DFT results

## rhombohedral Al₇P₂As₃Sb₂ (R3m), Alᵢ[0], periodic cell with 56 atoms
r2SCAN results
largest shift of a host atom: 2.061 Å

## cubic YRhSb (F4̄3m)
AM05 results
remark: doubtful: it includes the strain energy of another functional's geometry
energy of formation: -0.92 eV per atom